Relaxed structures from a DFT study of interstitial N at the coincidence interface of Al3Sc(111) with N-terminated wurtzite AlN(000-1)

They can include metastable forms and reference structures, such as a clean host or a free molecule. Learned potentials proposed many of the starting structures, and made any amorphous part.

A slab (Al133N53Sc27, net moment 6.4 μB), relaxed in r2SCAN with the first 42 atoms held:
213
Lattice="11.5584 0 0 -5.7792 10.0099 0 0 0 37.7" pbc="T T F"
N 8.093 0.797 13.529
N -0.288 1.554 13.53
Al 9.463 2.091 13.466
N 9.018 3.924 13.533
N 5.02 0.044 13.587
N 2.839 2.342 13.647
N 5.932 3.157 13.574
N 0.586 4.606 13.583
N 3.678 5.422 13.57
N 6.767 6.238 13.65
N -1.651 6.96 13.588
N 1.432 7.695 13.643
N 4.521 8.515 13.576
N -3.883 9.276 13.588
Al 3.24 0.523 14.183
Al 6.345 1.363 14.18
Al 1.031 2.829 14.208
Al 4.173 3.673 14.19
Al 7.252 4.425 14.202
Al -1.172 5.153 14.186
Al 1.919 5.875 14.188
Al 4.947 6.727 14.184
Al -3.413 7.491 14.183
Al -0.34 8.261 14.179
Al 2.761 9.023 14.195
Al 5.872 9.765 14.184
Al -2.12 7.066 16.731
Al -3.563 9.593 16.725
Al -0.656 9.577 16.728
Al 6.552 2.018 16.8
Al 0.74 2.106 16.828
Sc 3.612 2.074 16.824
Al 5.075 4.538 16.765
Al 7.989 4.525 16.83
Al -0.712 4.599 16.801
Al 2.209 4.629 16.763
Sc 6.587 7.032 16.822
Sc 0.801 7.121 16.827
Al 3.72 7.064 16.758
Al 2.271 9.589 16.826
Al 5.16 9.605 16.795
Sc 9.444 2.069 16.915
N 3.24 0.551 6.542
N 4.124 3.631 6.534
N 1.892 5.927 6.54
N 5.008 6.716 6.5
N -3.433 7.481 6.542
N -0.328 8.248 6.52
N 6.351 1.312 6.553
N 0.998 2.846 6.589
N 7.237 4.399 6.554
N -1.213 5.17 6.565
N 2.786 9.017 6.559
N 5.895 9.795 6.614
Al 5.07 0.016 6.835
N 9.461 2.089 6.813
Al 0.519 4.604 6.849
Al -1.601 6.952 6.842
Al 4.616 8.488 6.844
Al 8.087 0.833 6.873
Al -0.296 1.562 6.859
Al 2.733 2.362 6.863
Al 5.918 3.053 6.857
Al 9.06 3.909 6.875
Al 3.721 5.473 6.853
Al 6.728 6.217 6.851
Al 1.393 7.744 6.859
Al -3.929 9.295 6.877
N 4.981 0.037 8.81
Al 9.452 2.083 8.832
N 2.842 2.329 8.798
N 5.895 3.166 8.797
N 0.59 4.684 8.816
N 3.657 5.402 8.799
N 6.806 6.215 8.793
N -1.682 6.985 8.814
N 1.465 7.715 8.797
N 4.523 8.494 8.816
N -3.842 9.263 8.815
N 8.104 0.757 8.888
N 8.976 3.917 8.888
N -0.307 1.581 8.964
Al 6.319 1.326 9.183
Al 1.042 2.874 9.185
Al -1.202 5.192 9.195
Al 5 6.709 9.203
Al -0.334 8.254 9.205
Al 5.893 9.767 9.172
Al 3.244 0.541 9.295
Al 4.125 3.63 9.287
Al 7.218 4.434 9.29
Al 1.899 5.936 9.291
Al -3.424 7.479 9.295
Al 2.779 8.988 9.296
N 6.309 1.343 11.149
N 3.227 0.55 11.217
N 1.07 2.87 11.162
N 4.128 3.632 11.203
N 7.208 4.443 11.202
N -1.182 5.19 11.159
N 1.904 5.939 11.209
N 5.007 6.704 11.169
N -3.436 7.474 11.218
N -0.317 8.253 11.18
N 2.762 8.981 11.209
N 5.908 9.738 11.151
Al 8.073 0.78 11.544
Al -0.273 1.557 11.461
N 9.448 2.096 11.456
Al 5.015 0.04 11.64
Al 9.009 3.947 11.551
Al 0.578 4.636 11.643
Al -1.644 6.965 11.643
Al 4.556 8.501 11.639
Al 2.809 2.349 11.678
Al 5.908 3.13 11.656
Al 3.682 5.429 11.652
Al 6.768 6.224 11.681
Al 1.436 7.714 11.678
Al -3.891 9.273 11.656
Sc 0.805 0.428 19.226
Al 3.675 0.388 19.168
Sc 6.567 0.367 19.219
Al 9.471 0.385 19.203
Al -0.662 2.931 19.206
Al 2.207 2.933 19.171
Al 5.12 2.895 19.152
Al 7.977 2.896 19.206
Sc -2.148 5.418 19.225
Al 0.766 5.408 19.151
Sc 3.67 5.409 19.224
Al 6.544 5.382 19.172
Al -3.547 7.926 19.169
Al -0.683 7.911 19.166
Al 2.256 7.91 19.17
Al 5.121 7.923 19.151
Sc -2.108 8.745 21.548
Sc 3.68 8.739 21.55
Al -0.652 1.238 21.572
Al 2.224 1.242 21.561
Al 5.113 1.232 21.551
Al 8.006 1.233 21.564
Al -2.114 3.747 21.571
Al 3.666 3.745 21.559
Sc 6.549 3.734 21.556
Sc 0.782 3.752 21.552
Al -3.559 6.24 21.564
Al -0.671 6.244 21.554
Al 2.234 6.241 21.556
Al 5.117 6.238 21.563
Al -4.993 8.748 21.563
Al 0.785 8.741 21.55
Al 0.781 2.07 23.934
Sc 3.67 2.076 23.916
Al 6.563 2.081 23.93
Sc 9.453 2.075 23.937
Al -0.663 4.571 23.932
Al 2.228 4.572 23.926
Al 5.113 4.577 23.921
Al 8.004 4.571 23.933
Al -2.109 7.071 23.915
Sc 0.785 7.077 23.908
Al 3.681 7.067 23.91
Sc 6.567 7.072 23.945
Al -3.56 9.581 23.917
Al -0.662 9.584 23.91
Al 2.23 9.586 23.913
Al 5.125 9.581 23.927
Sc 6.569 0.418 26.247
Al -0.673 7.913 26.241
Al 2.251 7.92 26.246
Sc 0.803 0.397 26.319
Al 3.664 0.385 26.25
Al 9.471 0.422 26.299
Al -0.682 2.889 26.323
Al 2.235 2.896 26.309
Al 5.115 2.925 26.288
Al 8.001 2.914 26.329
Sc -2.103 5.402 26.294
Al 0.784 5.42 26.277
Sc 3.674 5.411 26.293
Al 6.565 5.375 26.319
Al -3.541 7.902 26.307
Al 5.128 7.908 26.295
Al 4.966 1.294 28.494
Al 0.794 8.658 28.461
Sc 0.755 3.768 28.602
Sc -2.049 8.726 28.631
Sc 3.658 8.747 28.613
Al -0.69 1.233 28.737
Al 8.131 1.328 28.668
Al 3.625 3.778 28.729
Al -3.53 6.172 28.7
Al -0.655 6.249 28.65
Al 5.093 6.217 28.686
Al 2.248 6.268 28.659
Al -4.974 8.708 28.678
Al -2.105 3.724 28.823
Sc 6.516 3.701 28.783
Al 2.182 1.228 28.959
Al 6.422 0.326 30.493
Sc 0.767 7.328 30.93
N 2.151 1.171 31.037
Sc 3.959 2.035 31.036
Al 2.228 4.741 31.042
Al -2.118 6.895 30.976
Sc 6.564 6.943 31.012
Al 3.682 7.059 30.987
Al 5.137 9.504 31.047
Al 0.456 2.022 31.09
Al -0.488 4.676 31.083
Al 4.896 4.705 31.133
Al -3.68 9.329 31.102

A slab (Al133N53Sc27, net moment 6.4 μB), relaxed in r2SCAN with the first 42 atoms held:
213
Lattice="11.5584 0 0 -5.7792 10.0099 0 0 0 37.7" pbc="T T F"
N 8.093 0.797 13.529
N -0.288 1.554 13.53
Al 9.463 2.091 13.466
N 9.018 3.924 13.533
N 5.02 0.044 13.587
N 2.839 2.342 13.647
N 5.932 3.157 13.574
N 0.586 4.606 13.583
N 3.678 5.422 13.57
N 6.767 6.238 13.65
N -1.651 6.96 13.588
N 1.432 7.695 13.643
N 4.521 8.515 13.576
N -3.883 9.276 13.588
Al 3.24 0.523 14.183
Al 6.345 1.363 14.18
Al 1.031 2.829 14.208
Al 4.173 3.673 14.19
Al 7.252 4.425 14.202
Al -1.172 5.153 14.186
Al 1.919 5.875 14.188
Al 4.947 6.727 14.184
Al -3.413 7.491 14.183
Al -0.34 8.261 14.179
Al 2.761 9.023 14.195
Al 5.872 9.765 14.184
Al -2.12 7.066 16.731
Al -3.563 9.593 16.725
Al -0.656 9.577 16.728
Al 6.552 2.018 16.8
Al 0.74 2.106 16.828
Sc 3.612 2.074 16.824
Al 5.075 4.538 16.765
Al 7.989 4.525 16.83
Al -0.712 4.599 16.801
Al 2.209 4.629 16.763
Sc 6.587 7.032 16.822
Sc 0.801 7.121 16.827
Al 3.72 7.064 16.758
Al 2.271 9.589 16.826
Al 5.16 9.605 16.795
Sc 9.444 2.069 16.915
N 3.24 0.551 6.542
N 4.124 3.631 6.534
N 1.892 5.927 6.54
N 5.008 6.716 6.501
N -3.433 7.481 6.543
N -0.328 8.248 6.52
N 6.351 1.312 6.554
N 0.998 2.846 6.589
N 7.237 4.399 6.554
N -1.214 5.17 6.567
N 2.786 9.017 6.56
N 5.895 9.795 6.615
Al 5.07 0.016 6.836
N 9.461 2.09 6.814
Al 0.519 4.604 6.849
Al -1.601 6.952 6.843
Al 4.616 8.488 6.845
Al 8.087 0.833 6.873
Al -0.296 1.562 6.859
Al 2.733 2.363 6.863
Al 5.918 3.054 6.857
Al 9.06 3.909 6.875
Al 3.72 5.473 6.853
Al 6.728 6.217 6.851
Al 1.393 7.744 6.859
Al -3.929 9.295 6.878
N 4.981 0.037 8.81
Al 9.452 2.083 8.833
N 2.843 2.329 8.798
N 5.895 3.166 8.798
N 0.59 4.684 8.816
N 3.657 5.402 8.8
N 6.806 6.215 8.793
N -1.682 6.985 8.815
N 1.465 7.715 8.797
N 4.523 8.494 8.816
N -3.842 9.263 8.815
N 8.104 0.757 8.889
N 8.976 3.917 8.889
N -0.307 1.581 8.965
Al 6.319 1.326 9.183
Al 1.042 2.874 9.186
Al -1.202 5.192 9.194
Al 5 6.709 9.203
Al -0.334 8.254 9.205
Al 5.893 9.767 9.172
Al 3.244 0.541 9.295
Al 4.125 3.63 9.287
Al 7.218 4.434 9.29
Al 1.899 5.936 9.291
Al -3.424 7.479 9.295
Al 2.779 8.988 9.296
N 6.309 1.343 11.149
N 3.227 0.55 11.217
N 1.07 2.87 11.162
N 4.128 3.632 11.204
N 7.208 4.443 11.202
N -1.181 5.19 11.159
N 1.904 5.939 11.21
N 5.007 6.704 11.169
N -3.436 7.475 11.218
N -0.317 8.253 11.18
N 2.762 8.981 11.209
N 5.908 9.738 11.151
Al 8.073 0.78 11.543
Al -0.273 1.557 11.461
N 9.448 2.096 11.456
Al 5.015 0.04 11.64
Al 9.009 3.947 11.551
Al 0.578 4.636 11.643
Al -1.644 6.965 11.643
Al 4.556 8.501 11.639
Al 2.809 2.349 11.678
Al 5.908 3.131 11.656
Al 3.682 5.429 11.652
Al 6.768 6.224 11.681
Al 1.436 7.714 11.678
Al -3.891 9.273 11.656
Sc 0.805 0.429 19.222
Al 3.675 0.389 19.17
Sc 6.567 0.367 19.219
Al 9.47 0.384 19.202
Al -0.663 2.931 19.205
Al 2.207 2.933 19.171
Al 5.117 2.894 19.153
Al 7.974 2.896 19.204
Sc -2.147 5.418 19.224
Al 0.766 5.409 19.151
Sc 3.668 5.409 19.224
Al 6.543 5.381 19.173
Al -3.547 7.926 19.171
Al -0.683 7.911 19.168
Al 2.254 7.909 19.171
Al 5.121 7.923 19.151
Sc 0.78 3.752 21.549
Al -0.655 1.238 21.567
Al 2.227 1.242 21.558
Al 5.111 1.232 21.552
Al 8.003 1.232 21.565
Al -2.115 3.746 21.569
Al 3.665 3.744 21.558
Sc 6.547 3.733 21.558
Al -3.56 6.241 21.56
Al -0.668 6.245 21.554
Al 2.233 6.241 21.558
Al 5.116 6.239 21.559
Al -4.992 8.748 21.556
Sc -2.105 8.745 21.557
Al 0.784 8.74 21.555
Sc 3.677 8.739 21.552
Al 0.78 2.071 23.918
Sc 3.668 2.072 23.927
Al 6.56 2.08 23.935
Sc 9.45 2.074 23.938
Al -0.664 4.572 23.928
Al 2.229 4.577 23.916
Al 5.109 4.579 23.913
Al 8.004 4.572 23.926
Al -2.113 7.075 23.922
Sc 0.78 7.079 23.919
Al 3.677 7.068 23.905
Sc 6.565 7.072 23.933
Al -3.554 9.574 23.916
Al -0.669 9.58 23.929
Al 2.223 9.583 23.922
Al 5.12 9.581 23.915
Sc 0.778 0.412 26.259
Al 3.656 0.372 26.299
Sc 6.564 0.42 26.258
Al 9.456 0.428 26.307
Al -0.674 2.9 26.33
Al 2.241 2.9 26.299
Al 5.121 2.924 26.294
Al 8.003 2.915 26.329
Sc -2.1 5.393 26.269
Al 0.796 5.419 26.282
Sc 3.676 5.415 26.274
Al 6.567 5.387 26.309
Al -3.533 7.918 26.31
Al -0.695 7.919 26.295
Al 2.234 7.919 26.266
Al 5.129 7.916 26.295
Al 4.989 1.285 28.512
Al 0.76 8.663 28.5
Sc 0.828 3.75 28.627
Al -3.553 6.177 28.606
Al -0.613 6.237 28.62
Al -5.026 8.781 28.593
Sc 3.634 8.773 28.621
Al 2.2 1.212 28.712
Al 8.132 1.345 28.69
Al 3.688 3.82 28.691
Al 5.122 6.249 28.678
Al 2.277 6.255 28.662
Al -0.669 1.256 28.761
Al -2.056 3.738 28.811
Sc 6.542 3.704 28.778
Sc -2.123 8.705 28.918
Al 6.404 0.353 30.537
Al -2.037 6.553 30.893
Sc 0.844 7.249 30.931
Sc 6.744 7.183 30.935
Al 5.209 9.599 30.904
Sc 3.836 2.112 30.959
Al 3.761 7.095 31.003
Al 0.82 2.107 31.125
Al -0.377 4.577 31.141
Al 2.322 4.671 31.135
Al 5.005 4.739 31.115
Al -3.693 9.765 31.196
N -2.935 8.091 31.268

A slab (Al133N53Sc27, net moment 6.4 μB), relaxed in r2SCAN with the first 42 atoms held:
213
Lattice="11.5584 0 0 -5.7792 10.0099 0 0 0 37.7" pbc="T T F"
N 8.093 0.797 13.529
N -0.288 1.554 13.53
Al 9.463 2.091 13.466
N 9.018 3.924 13.533
N 5.02 0.044 13.587
N 2.839 2.342 13.647
N 5.932 3.157 13.574
N 0.586 4.606 13.583
N 3.678 5.422 13.57
N 6.767 6.238 13.65
N -1.651 6.96 13.588
N 1.432 7.695 13.643
N 4.521 8.515 13.576
N -3.883 9.276 13.588
Al 3.24 0.523 14.183
Al 6.345 1.363 14.18
Al 1.031 2.829 14.208
Al 4.173 3.673 14.19
Al 7.252 4.425 14.202
Al -1.172 5.153 14.186
Al 1.919 5.875 14.188
Al 4.947 6.727 14.184
Al -3.413 7.491 14.183
Al -0.34 8.261 14.179
Al 2.761 9.023 14.195
Al 5.872 9.765 14.184
Al -2.12 7.066 16.731
Al -3.563 9.593 16.725
Al -0.656 9.577 16.728
Al 6.552 2.018 16.8
Al 0.74 2.106 16.828
Sc 3.612 2.074 16.824
Al 5.075 4.538 16.765
Al 7.989 4.525 16.83
Al -0.712 4.599 16.801
Al 2.209 4.629 16.763
Sc 6.587 7.032 16.822
Sc 0.801 7.121 16.827
Al 3.72 7.064 16.758
Al 2.271 9.589 16.826
Al 5.16 9.605 16.795
Sc 9.444 2.069 16.915
N 3.24 0.551 6.542
N 4.124 3.631 6.534
N 1.892 5.927 6.54
N 5.008 6.716 6.501
N -3.433 7.481 6.542
N -0.328 8.248 6.52
N 6.351 1.312 6.553
N 0.998 2.846 6.591
N 7.237 4.399 6.554
N -1.214 5.17 6.566
N 2.786 9.017 6.56
N 5.895 9.795 6.616
Al 5.07 0.016 6.836
N 9.461 2.09 6.814
Al 0.518 4.604 6.85
Al -1.601 6.952 6.843
Al 4.616 8.488 6.845
Al 8.087 0.833 6.873
Al -0.296 1.562 6.86
Al 2.733 2.363 6.863
Al 5.918 3.053 6.857
Al 9.06 3.909 6.875
Al 3.721 5.473 6.853
Al 6.728 6.217 6.851
Al 1.394 7.744 6.859
Al -3.929 9.295 6.878
N 4.981 0.037 8.81
Al 9.452 2.083 8.833
N 2.843 2.329 8.798
N 5.895 3.166 8.797
N 0.59 4.684 8.816
N 3.657 5.402 8.8
N 6.806 6.215 8.793
N -1.682 6.985 8.814
N 1.465 7.715 8.797
N 4.523 8.494 8.816
N -3.842 9.263 8.815
N 8.104 0.757 8.889
N 8.976 3.917 8.889
N -0.308 1.581 8.966
Al 6.318 1.326 9.183
Al 1.042 2.874 9.185
Al -1.202 5.192 9.195
Al 5 6.709 9.203
Al -0.334 8.254 9.205
Al 5.893 9.766 9.172
Al 3.244 0.541 9.296
Al 4.125 3.63 9.287
Al 7.218 4.434 9.29
Al 1.899 5.936 9.291
Al -3.424 7.479 9.295
Al 2.779 8.988 9.296
N 6.309 1.343 11.149
N 3.227 0.55 11.217
N 1.07 2.87 11.162
N 4.128 3.632 11.204
N 7.208 4.443 11.202
N -1.182 5.19 11.159
N 1.904 5.939 11.21
N 5.007 6.704 11.169
N -3.436 7.475 11.218
N -0.318 8.253 11.18
N 2.762 8.981 11.209
N 5.908 9.738 11.151
Al 8.073 0.78 11.544
Al -0.274 1.557 11.459
N 9.448 2.096 11.456
Al 5.014 0.04 11.64
Al 9.009 3.947 11.551
Al 0.578 4.636 11.643
Al -1.644 6.965 11.643
Al 4.556 8.501 11.639
Al 2.809 2.349 11.678
Al 5.908 3.131 11.657
Al 3.682 5.429 11.652
Al 6.768 6.224 11.681
Al 1.436 7.714 11.678
Al -3.891 9.273 11.657
Al 0.766 5.407 19.149
Sc 0.806 0.429 19.221
Al 3.676 0.388 19.167
Sc 6.567 0.367 19.222
Al 9.47 0.383 19.203
Al -0.662 2.932 19.203
Al 2.207 2.933 19.169
Al 5.12 2.895 19.151
Al 7.975 2.897 19.205
Sc -2.147 5.419 19.224
Sc 3.669 5.409 19.224
Al 6.544 5.382 19.172
Al -3.547 7.925 19.169
Al -0.683 7.911 19.167
Al 2.255 7.91 19.171
Al 5.121 7.923 19.151
Sc 0.781 3.752 21.544
Sc -2.108 8.744 21.545
Al -0.655 1.239 21.566
Al 2.227 1.241 21.557
Al 5.114 1.23 21.554
Al 8.002 1.232 21.57
Al -2.116 3.748 21.569
Al 3.667 3.743 21.558
Sc 6.548 3.734 21.557
Al -3.56 6.242 21.559
Al -0.672 6.246 21.556
Al 2.232 6.243 21.558
Al 5.114 6.238 21.561
Al -4.993 8.749 21.557
Al 0.783 8.742 21.558
Sc 3.678 8.74 21.555
Al 0.78 2.068 23.911
Sc 3.672 2.074 23.921
Al 6.562 2.076 23.941
Sc 9.452 2.073 23.93
Al -0.667 4.574 23.922
Al 2.229 4.576 23.912
Al 5.115 4.571 23.929
Al 8.003 4.571 23.932
Al -2.109 7.075 23.918
Sc 0.783 7.08 23.918
Al 3.673 7.077 23.924
Sc 6.559 7.073 23.929
Al -3.55 9.579 23.913
Al -0.661 9.584 23.919
Al 2.227 9.582 23.934
Al 5.117 9.58 23.924
Sc 0.784 0.393 26.265
Al 3.676 0.41 26.282
Sc 6.558 0.41 26.29
Al 9.447 0.42 26.322
Al -0.686 2.892 26.299
Al 2.227 2.896 26.277
Al 5.106 2.901 26.322
Al 7.999 2.899 26.328
Sc -2.102 5.405 26.288
Al 0.782 5.413 26.264
Sc 3.667 5.41 26.281
Al 6.562 5.392 26.305
Al -3.55 7.901 26.278
Al -0.656 7.926 26.278
Al 2.222 7.922 26.305
Al 5.121 7.903 26.299
Sc 0.775 3.757 28.558
Al -0.642 6.261 28.639
Al -4.967 8.735 28.642
Sc -2.11 8.742 28.604
Al -0.698 1.241 28.716
Al 2.171 1.219 28.684
Al 5.144 1.233 28.721
Sc 6.537 3.746 28.738
Al 3.652 3.771 28.696
Al -3.516 6.198 28.675
Al 2.248 6.246 28.672
Al 5.102 6.212 28.669
Sc 3.685 8.738 28.668
Al 0.793 8.839 28.72
Al 8.035 1.278 28.752
Al -2.109 3.692 28.785
Al 0.633 2.103 30.976
Al -0.555 4.633 30.994
Al -2.062 6.922 30.98
Al 3.736 7.012 31.009
Sc 6.591 6.972 30.969
Sc 0.82 7.122 30.984
Al 5.336 9.583 30.997
Sc 3.639 2.016 31.058
Al 2.192 4.582 31.118
Al 4.916 4.647 31.101
Al -0.781 9.368 31.289
Al -3.58 9.46 31.328
N 3.65 0.321 32.041

A slab (Al133N53Sc27, net moment 6.4 μB), relaxed in r2SCAN with the first 42 atoms held:
213
Lattice="11.5584 0 0 -5.7792 10.0099 0 0 0 37.7" pbc="T T F"
N 8.093 0.797 13.529
N -0.288 1.554 13.53
Al 9.463 2.091 13.466
N 9.018 3.924 13.533
N 5.02 0.044 13.587
N 2.839 2.342 13.647
N 5.932 3.157 13.574
N 0.586 4.606 13.583
N 3.678 5.422 13.57
N 6.767 6.238 13.65
N -1.651 6.96 13.588
N 1.432 7.695 13.643
N 4.521 8.515 13.576
N -3.883 9.276 13.588
Al 3.24 0.523 14.183
Al 6.345 1.363 14.18
Al 1.031 2.829 14.208
Al 4.173 3.673 14.19
Al 7.252 4.425 14.202
Al -1.172 5.153 14.186
Al 1.919 5.875 14.188
Al 4.947 6.727 14.184
Al -3.413 7.491 14.183
Al -0.34 8.261 14.179
Al 2.761 9.023 14.195
Al 5.872 9.765 14.184
Al -2.12 7.066 16.731
Al -3.563 9.593 16.725
Al -0.656 9.577 16.728
Al 6.552 2.018 16.8
Al 0.74 2.106 16.828
Sc 3.612 2.074 16.824
Al 5.075 4.538 16.765
Al 7.989 4.525 16.83
Al -0.712 4.599 16.801
Al 2.209 4.629 16.763
Sc 6.587 7.032 16.822
Sc 0.801 7.121 16.827
Al 3.72 7.064 16.758
Al 2.271 9.589 16.826
Al 5.16 9.605 16.795
Sc 9.444 2.069 16.915
N 3.24 0.551 6.542
N 4.124 3.631 6.534
N 1.892 5.927 6.54
N 5.008 6.716 6.501
N -3.433 7.481 6.542
N -0.328 8.248 6.52
N 6.351 1.312 6.553
N 0.998 2.846 6.59
N 7.237 4.399 6.554
N -1.214 5.17 6.566
N 2.786 9.017 6.56
N 5.895 9.795 6.615
Al 5.07 0.016 6.835
N 9.461 2.09 6.814
Al 0.519 4.604 6.85
Al -1.601 6.952 6.843
Al 4.616 8.488 6.845
Al 8.087 0.833 6.873
Al -0.296 1.562 6.86
Al 2.733 2.362 6.863
Al 5.918 3.054 6.857
Al 9.06 3.909 6.875
Al 3.72 5.473 6.853
Al 6.728 6.217 6.851
Al 1.394 7.744 6.859
Al -3.929 9.295 6.878
N 4.982 0.037 8.81
Al 9.452 2.083 8.833
N 2.842 2.329 8.798
N 5.895 3.166 8.797
N 0.59 4.684 8.816
N 3.657 5.402 8.8
N 6.806 6.215 8.793
N -1.682 6.985 8.814
N 1.465 7.715 8.797
N 4.523 8.494 8.816
N -3.842 9.263 8.815
N 8.104 0.757 8.889
N 8.976 3.917 8.889
N -0.307 1.581 8.966
Al 6.319 1.326 9.183
Al 1.042 2.874 9.186
Al -1.202 5.192 9.195
Al 5 6.709 9.203
Al -0.334 8.254 9.205
Al 5.893 9.766 9.172
Al 3.244 0.541 9.296
Al 4.125 3.63 9.287
Al 7.218 4.434 9.29
Al 1.899 5.936 9.291
Al -3.424 7.479 9.295
Al 2.779 8.988 9.296
N 6.309 1.343 11.149
N 3.227 0.55 11.217
N 1.07 2.87 11.162
N 4.128 3.632 11.203
N 7.208 4.443 11.202
N -1.182 5.19 11.159
N 1.904 5.939 11.21
N 5.007 6.704 11.169
N -3.436 7.475 11.218
N -0.317 8.253 11.18
N 2.762 8.981 11.209
N 5.909 9.738 11.151
Al 8.073 0.78 11.544
Al -0.273 1.557 11.459
N 9.448 2.096 11.456
Al 5.015 0.04 11.64
Al 9.009 3.947 11.551
Al 0.578 4.636 11.643
Al -1.644 6.965 11.643
Al 4.556 8.501 11.639
Al 2.809 2.349 11.679
Al 5.908 3.131 11.657
Al 3.682 5.429 11.652
Al 6.768 6.224 11.681
Al 1.436 7.714 11.678
Al -3.891 9.273 11.657
Al 0.766 5.407 19.15
Al 5.122 7.923 19.15
Sc 0.806 0.43 19.223
Al 3.676 0.388 19.169
Sc 6.567 0.367 19.222
Al 9.47 0.383 19.202
Al -0.662 2.932 19.204
Al 2.207 2.933 19.171
Al 5.119 2.893 19.153
Al 7.974 2.897 19.205
Sc -2.148 5.418 19.223
Sc 3.67 5.408 19.224
Al 6.543 5.381 19.172
Al -3.548 7.925 19.17
Al -0.684 7.912 19.167
Al 2.255 7.909 19.17
Sc 0.779 3.752 21.546
Sc -2.109 8.743 21.548
Sc 3.678 8.738 21.55
Al -0.654 1.238 21.566
Al 2.228 1.241 21.562
Al 5.114 1.23 21.557
Al 8.001 1.231 21.57
Al -2.116 3.748 21.571
Al 3.666 3.743 21.561
Sc 6.549 3.733 21.558
Al -3.561 6.242 21.559
Al -0.673 6.245 21.553
Al 2.231 6.242 21.555
Al 5.115 6.236 21.559
Al -4.992 8.749 21.556
Al 0.781 8.742 21.557
Al 0.779 2.069 23.917
Sc 3.671 2.074 23.931
Al 6.56 2.073 23.938
Sc 9.453 2.072 23.931
Al -0.666 4.573 23.928
Al 2.227 4.577 23.914
Al 5.12 4.567 23.931
Al 8.002 4.57 23.935
Al -2.11 7.073 23.92
Sc 0.781 7.075 23.912
Al 3.672 7.071 23.916
Sc 6.558 7.073 23.924
Al -3.549 9.578 23.92
Al -0.663 9.582 23.921
Al 2.225 9.581 23.931
Al 5.119 9.58 23.921
Sc 0.784 0.395 26.282
Al 3.676 0.406 26.298
Sc 6.549 0.417 26.285
Al 9.442 0.421 26.311
Al -0.686 2.893 26.307
Al 2.219 2.905 26.279
Al 5.115 2.905 26.325
Al 7.998 2.906 26.329
Sc -2.104 5.403 26.285
Al 0.782 5.427 26.281
Sc 3.676 5.408 26.276
Al 6.569 5.4 26.31
Al -3.551 7.902 26.284
Al -0.661 7.918 26.276
Al 2.21 7.91 26.281
Al 5.123 7.905 26.287
Sc 0.782 3.749 28.58
Sc -2.115 8.734 28.635
Sc 3.66 8.731 28.613
Al 0.782 8.774 28.625
Al 2.191 1.226 28.685
Al 8.03 1.268 28.74
Sc 6.538 3.748 28.747
Al 3.665 3.779 28.689
Al -3.51 6.202 28.674
Al 2.257 6.24 28.66
Al 5.119 6.227 28.673
Al -0.657 6.253 28.661
Al -4.983 8.744 28.657
Al -0.701 1.227 28.771
Al 5.185 1.203 28.794
Al -2.114 3.687 28.768
Al 0.716 2.065 31.012
Sc 3.632 2.141 31.003
Al -0.614 4.639 30.976
Sc 6.658 6.999 30.995
Al 3.776 7.063 31.007
Sc 0.816 7.2 31.01
Al 5.217 9.541 30.953
Al 2.201 4.629 31.106
Al 4.919 4.686 31.102
Al -3.695 9.672 31.108
Al -0.941 9.715 31.326
Al -2.006 7.028 31.431
N -0.61 8.091 32.011
